Simulation summary

| Crystal | Symmetry | Theory | Energy difference ΔE with respect to the P1 phase [meV/atom] |
|---|---|---|---|
| SiO2 | P6222 | DFT-PBEsol | -28.70 |